interstitial H at the interfaces of SiO₂ with both polar surfaces of 4H-SiC, 1.5 Å into the amorphous SiO2 from interface 2, the C face, (000-1), of 4H-SiC against SiO2, bonded to 2 O at charge +1, bonded to 1 O at charge -1 | HSE (remark: one site in one model; shallow levels aren't counted; includes a wider rearrangement of the stack; the H stays a proton, with its electrons on the stack's own atoms; its depth differs with its charge) | stable charge with the Fermi level at the VBM of 4H-SiC 1 e | stable charge with the Fermi level at the CBM of 4H-SiC -1 e